DFT results

Mo(CO)2 adsorbate on Mo(111) by rev-vdW-DF2 → q_ads (Bader) -1.80 e, adsorption-induced work function change at a coverage of one adsorbate per 1.2 nm² 0.14 eV, maximum harmonic vibrational wavenumber of the adsorbate 1336 cm-1
OH on a-SiO2 with 4.1 F per nm², coverage 0.69 × 10¹⁴ cm⁻², molecular state by r²SCAN+rVV10 (remark: one small patch, and a learned potential made the glass; the surface is metastable, as it has a lower form) → adsorbate net charge from Bader analysis -0.28 e, vacuum level shift upon adsorption 0.08 eV, adsorbate magnetic moment, Hirshfeld spin analysis, magnitude 0.61 Bohr magnetons
N2H4(ads) on Cl-precovered Rh(111) with an Cl areal density of 4.0 × 10^14 cm⁻², lateral cell area: 1.01 nm² by rev-vdW-DF2 → q_ads (Bader) 0.31 e, work function shift upon adsorption -0.98 eV, maximum harmonic vibrational wavenumber of the adsorbate 3378 cm-1
Ru(Me-amd)2(CO) adsorbed on Ru(10-11), Me-amd: N,N'-dimethylacetamidinate by rev-vdW-DF2 → q_ads (Bader) -0.90 e, adsorption-induced work function change at a coverage of one adsorbate per 1.59 nm² -1.35 eV, maximum harmonic vibrational wavenumber of the adsorbate 3058 cm-1